Calculated properties

- Co3Al4 (110) [C2/m, no. 12], 10.9 Å film: WC density of states within about 0.2 eV of the Fermi energy 0.981 states/eV per atom
- beta-Si3N4, O substitutional on N (site 1 of 2), 1 in 24: SevenNet-l3i5 (machine-learned potential) substitutional energy -1.60 eV